First-principles data

compound  symmetry  system  theory  remark  surface energy γ [J m-2]  observed
tetragonal HfWTe₈(100) surface  P422  19.8 Å slab  GGA-PBE  -  0.15  -
trigonal GaAlP₂(112̄0) surface  P3m1  5.8 Å slab  DFT-LDA  doubtful: it includes the strain energy of another functional's geometry  0.99  -
WGeSi  I4mm  (100) surface, 8.2 Å film  revPBE  doubtful: it includes the strain energy of another functional's geometry  2.10  -
C11b WSi₂(110) surface  -  15.9 Å slab  GGA-PBE  doubtful: it includes the strain energy of another functional's geometry  2.33  -
NiCuAl2  P4/mmm  (110) surface, 4.1 Å film  GGA-PBE  -  1.28  -
ZrTiO4  P2/c  (001) surface, 10.3 Å film  rigid-ion Morse (force field)  -  1.44  -
4H-Ag(0001) surface  P6₃/mmc  7.0 Å slab  GGA-PBEsol  -  1.04  Ag (Fm-3m): mean surface energy = 1.13 J/m²
rhombohedral CuAlTe₂(112̄0) surface  R3̄m  5.9 Å slab  GGA-PBEsol  -  0.64  -
fcc Au(111) surface  -  9.3 Å slab  GGA-PBE  doubtful: it includes the strain energy of another functional's geometry  0.56  Au (Fm-3m): mean surface energy = 1.41 J/m² (near melting point)
monoclinic SnSiO₄(100) surface  C2  9.9 Å slab  PBE+D3  doubtful: it includes the strain energy of another functional's geometry  1.35  -
NaSnP  P63mc  (11-20) surface, 7.9 Å film  GGA-PBEsol  doubtful: it includes the strain energy of another functional's geometry  0.63  -
orthorhombic Co₃Fe₂Ni(110) surface  Pmm2  8.1 Å slab  MEAM (force field)  -  1.97  -